Calculated properties

- a rearranged form of amorphous InGaZnO4 with OH, after adsorbing 1.7 HCl per nm², 1.16 nm² cell: r2SCAN+rVV10 (remark: a rebuilt layer, which a real surface needn't reach; one patch of a glass that a learned potential made) q_H from Bader charge analysis, averaged over added H with 1 O in the first coordination shell 0.63 e, mean H-O bond length for added H bonded to 1 O 0.999 Å
- N-covered Ir(111) at a coverage of 7.9 N atoms/nm², starting from the clean surface, 0.76 nm² cell: r2SCAN+rVV10 mean Bader charge (added N bonded to 3 Ir, in an hcp hollow) -0.71 e, mean N-Ir bond length (added N bonded to 3 Ir, in an hcp hollow) 1.958 Å
- AlN(10-10), with one F on each top Al and one H on each top N, after replacing 4.3 N per nm² by 3 F each, 0.93 nm² cell: r2SCAN+rVV10 (remark: a rebuilt layer, which a real surface needn't reach) mean Bader atomic charge qB of added F bonded to 2 neighboring Al, one or more of them over 0.6 Å higher than the F -0.93 e, ⟨d(F–Al)⟩ for added F with 2-fold Al coordination and at least one bonded Al more than 0.6 Å above it 1.822 Å
- Si(111), H-capped at every top Si atom, with I in place of 0.9 H per nm², 1.15 nm² cell: r2SCAN+rVV10 q_I from Bader charge analysis, averaged over added I with 1 Si in the first coordination shell -0.55 e, mean I-Si bond length for added I bonded to 1 Si 2.484 Å
- wurtzite-phase ZnO(0001), hydroxylated at 5.6 bridging OH per nm², with a subsequently adsorbed load of 3.7 HF per nm², 1.08 nm² cell: r2SCAN+rVV10 (remark: a rebuilt layer, which a real surface needn't reach; the polar slab has an unscreened field) q_H from Bader charge analysis, averaged over added H with 1 O in the first coordination shell 0.65 e, mean H-O bond length for added H bonded to 1 O 0.989 Å
- α-quartz SiO2(0001) with 9.7 geminal silanols per nm², after adsorbing 4.2 HF per nm², 1.44 nm² cell: r2SCAN+rVV10 (remark: a rebuilt layer, which a real surface needn't reach) q_F from Bader charge analysis, averaged over added F with 1 Si in the first coordination shell -0.87 e, mean F-Si bond length for added F bonded to 1 Si 1.586 Å
- initially bare Cu(110), after adsorbing 16.7 Cl per nm², 0.72 nm² cell: r2SCAN+rVV10 (remark: a rebuilt layer, which a real surface needn't reach) q_Cl from Bader charge analysis, averaged over added Cl with 4 Cu in the first coordination shell -0.53 e, mean Cl-Cu bond length for added Cl bonded to 4 Cu 2.415 Å
- (010) surface of α-MoO3 with 5.4 HF per nm² adsorbed on the clean surface, 1.29 nm² cell: r2SCAN+rVV10 (remark: a rebuilt layer, which a real surface needn't reach; the slab may be too thin) q_H from Bader charge analysis, averaged over added H with 1 O in the first coordination shell 0.66 e, mean H-O bond length for added H bonded to 1 O 1.000 Å
- Cl-covered Mo(110) at a coverage of 4.8 Cl atoms/nm², starting from the clean surface, 0.84 nm² cell: r2SCAN+rVV10 q_Cl from Bader charge analysis, averaged over added Cl with 3 Mo in the first coordination shell -0.64 e, mean Cl-Mo bond length for added Cl bonded to 3 Mo 2.554 Å
- hydroxylated α-Al2O3(0001) (15.3 nm⁻² bridging OH) with 5.8 nm⁻² adsorbed HF, 1.37 nm² cell: r2SCAN+rVV10 (remark: a rebuilt layer, which a real surface needn't reach) q_F from Bader charge analysis, averaged over added F with 2 Al in the first coordination shell -0.91 e, mean F-Al bond length for added F bonded to 2 Al 1.841 Å
- otherwise bare In2O3(111) slab in the bixbyite structure carrying 10.1 adsorbed HCl per nm², 1.78 nm² cell: r2SCAN+rVV10 (remark: a rebuilt layer, which a real surface needn't reach) q_H from Bader charge analysis, averaged over added H with 1 O in the first coordination shell 0.62 e, mean H-O bond length for added H bonded to 1 O 0.988 Å
- Cl-covered Ag(111) at a coverage of 1.2 Cl atoms/nm², starting from the clean surface, 0.86 nm² cell: r2SCAN+rVV10 mean Bader charge on adsorbed Cl coordinated to 3 Ag at the fcc site -0.56 e, avg. Cl-Ag bond length (fcc hollow, added Cl bonded to 3 Ag) 2.627 Å
- otherwise bare Y2O3(111) slab in the bixbyite structure carrying 6.2 adsorbed HCl per nm², 1.94 nm² cell: r2SCAN+rVV10 (remark: a rebuilt layer, which a real surface needn't reach) q_H from Bader charge analysis, averaged over added H with 1 O in the first coordination shell 0.60 e, mean H-O bond length for added H bonded to 1 O 0.971 Å
- hydroxylated MgO(111), with 13.1 bridging OH per nm², after adsorbing 6.6 HF per nm², 0.92 nm² cell: r2SCAN+rVV10 (remark: a rebuilt layer, which a real surface needn't reach) q_F from Bader charge analysis, averaged over added F with 3 Mg in the first coordination shell -0.91 e, mean F-Mg bond length for added F bonded to 3 Mg 1.994 Å
- H-covered Ni(111) at a coverage of 9.6 H atoms/nm², starting from the clean surface, 0.62 nm² cell: r2SCAN+rVV10 (remark: its electronic state is in doubt) mean Bader charge (added H bonded to 3 Ni, in an hcp hollow) -0.26 e, mean H-Ni bond length (added H bonded to 3 Ni, in an hcp hollow) 1.691 Å
- Br-covered Al(111) at a coverage of 14.5 Br atoms/nm², starting from the clean surface, 0.83 nm² cell: r2SCAN+rVV10 (remark: a rebuilt layer, which a real surface needn't reach) mean Bader atomic charge qB of added Br bonded to 2 neighboring Al, one or more of them over 0.6 Å higher than the Br -0.82 e, ⟨d(Br–Al)⟩ for added Br with 2-fold Al coordination and at least one bonded Al more than 0.6 Å above it 2.526 Å
- hydroxylated anatase TiO2 (001) slab, 4.7 terminal OH per nm², 4.7 OH per nm² replaced by Cl, 1.28 nm² cell: r2SCAN+rVV10 q_Cl from Bader charge analysis, averaged over added Cl with 1 Ti in the first coordination shell -0.53 e, mean Cl-Ti bond length for added Cl bonded to 1 Ti 2.212 Å
- H/diamond(100), coverage 11.9 H nm⁻², adsorbed on the clean 2×1 reconstruction with symmetric dimers, 1.01 nm² cell: r2SCAN+rVV10 (remark: r2SCAN+rVV10's magnetism here may be an artefact) q_H from Bader charge analysis, averaged over added H with 1 C in the first coordination shell -0.01 e, mean H-C bond length for added H bonded to 1 C 1.093 Å
- formerly bare GaN(10-10) after exchanging 4.1 N per nm² for Cl at 3 Cl per N, 0.99 nm² cell: r2SCAN+rVV10 (remark: a rebuilt layer, which a real surface needn't reach) q_Cl from Bader charge analysis, averaged over added Cl with 2 Ga in the first coordination shell -0.58 e, mean Cl-Ga bond length for added Cl bonded to 2 Ga 2.290 Å
- HF/GaAs(110) (8.9 molecules nm⁻² adsorbed on the clean surface), 1.35 nm² cell: r2SCAN+rVV10 q_H from Bader charge analysis, averaged over added H with 1 F in the first coordination shell 0.76 e, mean H-F bond length for added H bonded to 1 F 0.955 Å
- hydroxylated monoclinic HfO2(-111), with 2.3 terminal OH and 2.3 bridging OH per nm², after adsorbing 0.8 HCl per nm², 1.31 nm² cell: r2SCAN+rVV10 q_Cl from Bader charge analysis, averaged over added Cl with 1 Hf in the first coordination shell -0.72 e, mean Cl-Hf bond length for added Cl bonded to 1 Hf 2.485 Å
- Si0.5Ge0.5(100), with OH on each dimer's Si and H on its Ge, on alternate sides of the row, after replacing 0.8 OH per nm² by F, 1.23 nm² cell: r2SCAN+rVV10 (remark: one random arrangement of the alloy) q_F from Bader charge analysis, averaged over added F with 1 Si in the first coordination shell -0.89 e, mean F-Si bond length for added F bonded to 1 Si 1.614 Å
- monolayer MoS2 with 2.9 × 10¹⁴ cm⁻² of its sulfur atoms replaced by chlorine, 1.40 nm² cell: r2SCAN+rVV10 q_Cl from Bader charge analysis, averaged over added Cl with 3 Mo in the first coordination shell -0.55 e, mean Cl-Mo bond length for added Cl bonded to 3 Mo 2.580 Å
- surface obtained from bare monoclinic ZrO2(-111) by removing 1.5 O per nm² and filling the vacated sites with S, 1.33 nm² cell: r2SCAN+rVV10 q_S from Bader charge analysis, averaged over added S with 3 Zr in the first coordination shell -1.21 e, mean S-Zr bond length for added S bonded to 3 Zr 2.625 Å
- 4H-SiC(0001), with one H on each top Si atom, after adsorbing 1.0 HCl per nm², 0.98 nm² cell: r2SCAN+rVV10 (remark: a rebuilt layer, which a real surface needn't reach; on the hexagonally stacked one of this polytype's two terraces) q_H from Bader charge analysis, averaged over added H with 1 Si in the first coordination shell -0.73 e, mean H-Si bond length for added H bonded to 1 Si 1.446 Å
- initially bare RuAl(110), after adsorbing 1.0 O per nm², 1.00 nm² cell: r2SCAN+rVV10 (remark: r2SCAN+rVV10's magnetism here may be an artefact) mean Bader charge (added O bonded to 1 Al and 2 Ru) -1.22 e, mean O-Ru bond length (added O bonded to 1 Al and 2 Ru) 2.010 Å, mean O-Al bond length (added O bonded to 1 Al and 2 Ru) 1.791 Å
- initially bare InP(110), after adsorbing 4.1 HCl per nm², 1.47 nm² cell: r2SCAN+rVV10 q_H from Bader charge analysis, averaged over added H with 1 P in the first coordination shell -0.43 e, mean H-P bond length for added H bonded to 1 P 1.413 Å
- fluorinated rutile SnO2(110) surface with 4.7 terminal and 4.7 bridging F atoms per nm², in which 1.6 O atoms per nm² are then each replaced by 2 F, 1.29 nm² cell: r2SCAN+rVV10 (remark: a rebuilt layer, which a real surface needn't reach; sensitive to the slab's thickness) q_F from Bader charge analysis, averaged over added F with 2 Sn in the first coordination shell -0.73 e, mean F-Sn bond length for added F bonded to 2 Sn 2.128 Å
- initially unpassivated cubic TaN(100) with oxygen adsorbed to an areal density of 2.6 atoms/nm², 0.77 nm² cell: r2SCAN+rVV10 (remark: a rebuilt layer, which a real surface needn't reach; r2SCAN+rVV10's magnetism here may be an artefact; the starting surface has a lower form) q_O from Bader charge analysis, averaged over added O with 1 Ta in the first coordination shell -0.95 e, mean O-Ta bond length for added O bonded to 1 Ta 1.714 Å
- bare buckled-dimer Ge(100), p(2×2) cell, following HCl adsorption to 1.6 × 10¹⁴ molecules cm⁻², 1.28 nm² cell: r2SCAN+rVV10 q_H from Bader charge analysis, averaged over added H with 1 Ge in the first coordination shell -0.28 e, mean H-Ge bond length for added H bonded to 1 Ge 1.534 Å
- initially bare NiSi(010) surface (Pnma, shortest axis b) at an adsorbed Cl coverage of 10.6 nm⁻², 1.13 nm² cell: r2SCAN+rVV10 (remark: a rebuilt layer, which a real surface needn't reach; the starting surface has a lower form) q_Cl from Bader charge analysis, averaged over added Cl with 1 Si in the first coordination shell -0.75 e, mean Cl-Si bond length for added Cl bonded to 1 Si 2.073 Å
- Ru(0001) precovered with 1/4 ML O in hcp hollow sites (2×2) after adsorption of 11.9 F atoms per nm², 1.01 nm² cell: r2SCAN+rVV10 (remark: a rebuilt layer, which a real surface needn't reach) q_F from Bader charge analysis, averaged over added F with 1 Ru in the first coordination shell -0.52 e, mean F-Ru bond length for added F bonded to 1 Ru 1.859 Å